A surface Cu atom (bonded to 9 Cu, and to Si of the adsorbate; level with the adsorbate-free surface's top heavy atom; Cu-Cu 2.48 to 2.56 Å, Cu-adsorbate Si 2.53 Å; one of 2 alike) beside reacted Si2H6 (split into 2 × SiH3 (on Cu)) on bare Cu(111) surface (θ = 1.14 nm⁻²) was studied in RPBE ΔSCF on r²SCAN+rVV10 geometries (remark: its lab check passed, but had no case like this; other products may be lower), where its copper 2p3/2 electron binding energy below the Fermi level after calibration against a single experimental peak equals 932.75 eV and its XPS chemical shift of Cu 2p3/2 from the substrate component equals -0.06 eV.